Task: estimate the r²SCAN+rVV10 result for a surface Hf atom (bonded to 6 O, and to Cl of the adsorbate; 1.9 Å below the adsorbate-free surface's top heavy atom; one of 2 alike) beside intact adsorbed MoOCl4 on hydroxylated monoclinic HfO2(-111), with 2.3 terminal OH and 2.3 bridging OH per nm² (coverage 0.76 per nm²) (remark: partly dissociated, with a bond stretched by over 18%; a bond of the surface opens).
Answer: minimum Hf–O bond length 2.03 Å, longest Hf-O bond distance 2.26 Å and r(Hf_surf–Cl_ads) 2.72 Å